DFT results

## ordered GeSe0.75S0.25 in P-1, Ti interstitial (Ti_{i}), ordered alloy, μ(Ti) = 0 eV vs. the pure element
r²SCAN+rVV10 with HSE06 band edges results
remark: a lower state may be missing; not checked against measurements
E_f(q = -2, E_F = E_VBM): 3.00 eV
formation energy (E_F = E_g/2): 0.26 eV